Simulation summary

(2×1)-O phase on Mo(110), with half a monolayer of O in threefold hollow sites, one impact of a neutral 50 eV Ar atom, incident along the normal, aimed at a point 0.1 Å from the middle of the widest gap between the top atoms, on a line that passes 1.57 Å from Mo 0.1 Å below the top and 1.60 Å from Mo 0.1 Å below the top, slab at 0 K, at the moment of the greatest force on the projectile; r²SCAN (remark: not checked against measurements; one trajectory, not a mean); potential energy with respect to the substrate at rest and the projectile at infinite separation 29.67 eV
bare (0001) surface of β-Si3N4 in a reconstructed form, one impact of a neutral 50 eV Ar atom, incident along the normal, aimed at a point 0.1 Å from the highest atom, which is N, on a line that passes 0.10 Å from N at the top and 1.47 Å from Si 0.6 Å below the top, slab at 0 K, at the moment of the greatest force on the projectile; HSE06 on r2SCAN geometries (remark: not checked against measurements; one trajectory, not a mean); potential energy with respect to the substrate at rest and the projectile at infinite separation 17.56 eV
(2×1)-reconstructed silicon (100) surface with one fluorine atom bonded to each dimer atom, one impact of a neutral 25 eV F atom, incident along the normal, on a line that passes 1.31 Å from Si 2.5 Å below the top and 0.63 Å from Si 3.9 Å below the top, slab at 0 K, at the moment of the greatest force on the projectile; RPBE on r2SCAN geometries (remark: not checked against measurements; one trajectory, not a mean); potential energy with respect to the substrate at rest and the projectile at infinite separation 12.39 eV
bare a-Al2O3, one impact of a neutral 25 eV Ar atom, incident along the normal, aimed at a point 0.1 Å from the highest Al atom, on a line that passes 0.10 Å from Al 0.5 Å below the top and 1.69 Å from O at the top, slab at 0 K, at the moment of the greatest force on the projectile; r2SCAN+rVV10 on r2SCAN geometries (remark: not checked against measurements; one trajectory, not a mean; a learned potential made the glass); potential energy with respect to the substrate at rest and the projectile at infinite separation 13.08 eV